Calculated properties

trigonal KBiCdCl6 (#163)
functional: r2SCAN+rVV10 shifted to the HSE06 gap
n(0): 1.84
optical permittivity ε_opt: 3.40
n at 589 nm: 1.89
long-wavelength birefringence: 0.034
refractive-index anisotropy at 589 nm: 0.038
Abbe no.: 24

tetragonal ordered Ba0.5Sr0.5RhSi (#99)
functional: r2SCAN+rVV10
electric field gradient Vzz at Ba: -10.3 ×10²¹ V/m²
ηQ(Ba): 0.00
magnitude of e²qQ/h at the Ba site: 59.0 MHz
highest nuclear quadrupole resonance frequency of barium: 29.5 MHz
electric field gradient Vzz at Sr: -4.23 ×10²¹ V/m²
ηQ(Sr): 0.00